## gaseous Ru(allyl)Br(CO)2⁻, doublet, anion of: (allyl)bromodicarbonylruthenium
ωB97X-D3(BJ) results
Hirshfeld spin population on the allyl ligand: 0.10
Hirshfeld Nα − Nβ for the Br atom: 0.06
minimum Hirshfeld spin population of an individual coordinated CO: 0.03
max. Hirshfeld spin population per carbonyl ligand: 0.10